Computed values

- interstitial C near the interface of nitrided SiO2 on the polar faces of 4H-SiC, 2.2 Å into the amorphous SiO2 from interface 2, the C face, (000-1), of 4H-SiC against nitrided SiO2, bonded to 1 O + 1 Si at charge +2, bonded to 1 O + 2 Si at charge -2: HISS (remark: one site in one model; includes a wider rearrangement of the stack; not converged with the cell's size; the same calculation in HSE06 missed its lab check) ε(+2/0) − E_VBM, 4H-SiC 1.25 eV